{"formula": "SrAu6Ge4", "sg": "I-42m", "xc": "r2SCAN meta-GGA", "electronic density of states at the Fermi level N(EF) [per eV per atom]": 0.24}
{"formula": "intermetallic Ba4SrAg", "sg": "P2_1/m", "xc": "r2SCAN meta-GGA", "computed bandgap [eV]": 0.00}
{"formula": "Mg5Pt4In", "sg": "P4/mmm", "xc": "r2SCAN meta-GGA", "real permittivity ε′ at 633 nm": -16, "ε2 at 633 nm": 18}
{"formula": "As2Gd2O2VZn", "sg": "P-4m2", "xc": "r2SCAN meta-GGA", "magnetisation μ0M [T]": 0.25, "spin polarization at the Fermi level [%]": 77}
{"formula": "thallium chromium fluoride Tl2CrF5", "sg": "P4/mmm", "xc": "r²SCAN+U", "Tl 6s PDOS per atom integrated over occupied states": 1.9, "DOS-weighted average of E − E_VBM over occupied Tl 6s states [eV]": -2.74, "Tl 6p PDOS per atom integrated over occupied states": 0.4, "DOS-weighted average of E − E_VBM over occupied Tl 6p states [eV]": -3.73, "Cr 3d PDOS per atom integrated over occupied states": 3.9, "DOS-weighted average of E − E_VBM over occupied Cr 3d states [eV]": -2.37}
{"formula": "Pd5CuAl4", "sg": "P4/mmm", "xc": "r2SCAN meta-GGA", "electronic density of states at the Fermi level N(EF) [per eV per atom]": 0.33}
{"formula": "calcium lanthanum arsenide CaLa2As2", "sg": "P4/mbm", "xc": "r²SCAN+rVV10", "ε2^inter(0.5 eV)": 9.8, "ε2^inter(0.75 eV)": 14, "ε2^inter(1 eV)": 15, "ε2^inter(1.25 eV)": 13, "ε2^inter(1.5 eV)": 8.4, "ε2^inter(2 eV)": 8.3}
{"formula": "Pd2RhTe4", "sg": "C2/m", "xc": "r2SCAN meta-GGA", "spectral extent of optical hyperbolicity [eV]": 0.00, "absorptive part ε2 of the interband dielectric function averaged from 800 to 2500 nm": 50}
{"formula": "intermetallic TaPd2Au2", "sg": "C2/m", "xc": "r2SCAN meta-GGA", "density of states at the Fermi level with spin-orbit coupling [per eV per atom]": 0.31}
{"formula": "Hf8C2N3", "sg": "C2/m", "xc": "r2SCAN meta-GGA", "principal EFG component Vzz at the C site [×10²¹ V/m²]": 0.53, "electric field gradient asymmetry η at the carbon nucleus": 0.61}
{"formula": "lanthanum platinum sulfide La6PtS5", "sg": "C2/m", "xc": "r²SCAN+rVV10", "ε2^inter(3 eV)": 4.0, "ε2^inter(5 eV)": 5.1}
{"formula": "AgFr2I6Sb", "sg": "Fm-3m", "xc": "r²SCAN+rVV10", "DOS-weighted average of E − E_VBM over occupied I 5p states [eV]": -2.18}